Calculated properties

KB3SeO7 in #14 / HSE / total magnetic moment per atom 0.00 μ_B/atom
Ge5As2Te8 in #164 / r²SCAN+D4 / total magnetic moment per atom 0.00 μ_B/atom
211 MAX phase Ti2AlC / r²SCAN / total magnetic moment per atom 0.00 μ_B/atom
Sr2CeOsO6 in #14 / r²SCAN / total magnetic moment per atom 0.00 μ_B/atom
Nb2Ni3Si in #212 / r²SCAN / total magnetic moment per atom 0.47 μ_B/atom
RhPt5 in #164 / r²SCAN / total magnetic moment per atom 0.00 μ_B/atom
RbSc3Ti2N6 in #164 / r²SCAN / total magnetic moment per atom 0.00 μ_B/atom
Ba2LuZrHO5 in #8 / r²SCAN / total magnetic moment per atom 0.00 μ_B/atom